DFT results

monoclinic Ca3PtSi3 [C2/m], (20-1) surface, terminated by Ca over Ca and CaSi by r2SCAN meta-GGA -> work function 2.37 eV